r2SCAN molecular dynamics run on initially clean TiN(100) in which N is replaced by 3 Cl, 1.4 per square nanometre, recoil ejection of TiCl from the surface, outward-normal kick to the whole TiCl group incl. shared ligands, 4 Ti-N and 3 Cl-Ti bonds to the surface, Ti 2.53 Å below the highest atom, 0.71 nm² cell, 0 K, one trajectory, 9.946 eV recoil, departing fragment = kicked atoms plus ligands that stayed on them, minus any that broke away finished: Δz_frag at t = 100.04 fs = 3.52 Å, Δz_frag at t = 118.9 fs = 4.04 Å, Δz_frag at t = 135.15 fs = 4.50 Å, Δz_frag at t = 154.79 fs = 5.01 Å, Δz_frag at t = 180.05 fs = 5.50 Å